formula, space group, functional, result
Ge3Bi2S6, "R3m, rhombohedral", rVV10, electronic density of states near the Fermi level (within about 0.4 eV) 0.220 states/eV per atom; Voigt–Reuss–Hill shear modulus 16.18 GPa; modulus of elasticity (Hill average) 41.92 GPa; elastic tensor component C11 65.94 GPa; elastic tensor component C12 30.38 GPa; elastic tensor component C13 21.45 GPa
Mg6Zr2NbPb3, "C2/m, monoclinic", optB86b-vdW, electronic density of states near the Fermi level (within about 0.4 eV) 0.555 states/eV per atom
HfMoZrCN2, "Cmcm, orthorhombic", PBEsol, electronic density of states near the Fermi level (within about 0.4 eV) 0.527 states/eV per atom
Sn3Si2Ge4C3, Cm, LAK, electronic density of states near the Fermi level (within about 0.4 eV) 0.028 states/eV per atom
La3GaIn2, "P4/mmm, tetragonal", PBEsol, electronic density of states near the Fermi level (within about 0.4 eV) 0.741 states/eV per atom; Γ-point frequency of the computational cell's topmost phonon branch 160.6 cm^-1
Ta6Ag3Au, "Amm2, orthorhombic", SOGGA, electronic density of states near the Fermi level (within about 0.4 eV) 0.578 states/eV per atom; mixing energy relative to Ta3Au2 and Ta3Ag2 in the I4/mmm structure -5.035 meV/atom
CrRu2Pb, R-3m, LDA, electronic density of states near the Fermi level (within about 0.4 eV) 0.689 states/eV per atom; maximum atom-resolved spin moment 2.250 Bohr magnetons
La2Ir2Pd, "C2/m, monoclinic", PBEsol, electronic density of states near the Fermi level (within about 0.4 eV) 0.590 states/eV per atom; Γ-point frequency of the computational cell's topmost phonon branch 199.2 cm^-1
Y2IrAuC, "P4/mmm, tetragonal", r2SCAN+SOC, electronic density of states near the Fermi level (within about 0.4 eV) 0.322 states/eV per atom
Ta2Sb3As, "P1, triclinic", SOGGA, electronic density of states near the Fermi level (within about 0.4 eV) 0.197 states/eV per atom
Ca4Ir2InGaN2, "I4/mmm, tetragonal", HSE06, electronic density of states near the Fermi level (within about 0.4 eV) 0.385 states/eV per atom; Γ-point frequency of the computational cell's topmost phonon branch 828.7 cm^-1
Mg4CoPt3Sb4, P-43m, r2SCAN+rVV10, electronic density of states near the Fermi level (within about 0.4 eV) 0.476 states/eV per atom
MgScCo3Ni, "R3m, rhombohedral", r2SCAN, electronic density of states near the Fermi level (within about 0.4 eV) 0.748 states/eV per atom; spin polarisation near the Fermi level -53.88 %; Γ-point frequency of the computational cell's topmost phonon branch 335.8 cm^-1; maximum atom-resolved spin moment 1.626 Bohr magnetons; mixing energy relative to MgScNi4 and MgScCo4 in the F-43m structure 7.524 meV/atom
Cd2Cu5O7, "R3m, rhombohedral", r2SCAN, electronic density of states near the Fermi level (within about 0.4 eV) 0.859 states/eV per atom
FrPdH2, Cmcm, PBEsol+SOC, electronic density of states near the Fermi level (within about 0.4 eV) 0.140 states/eV per atom
TaCo2Ru, "P4/mmm, tetragonal", HSE06, electronic density of states near the Fermi level (within about 0.4 eV) 0.538 states/eV per atom; Γ-point frequency of the computational cell's topmost phonon branch 292.9 cm^-1; mixing energy relative to TaCo3 and TaRu3 in the Pm-3m structure 17.32 meV/atom